## stibioclaudetite (SbAsO3) [P2_1/c]
DD-RSH-CAM with spin-orbit coupling results
calculated difference between the lowest direct and fundamental band gaps (E_dir − E_g) in DD-RSH-CAM: 0.10 eV

## wurtzite beryllium monosulfide [P6_3mc]
DD-RSH-CAM results
calculated difference between the lowest direct and fundamental band gaps (E_dir − E_g) in DD-RSH-CAM: 1.56 eV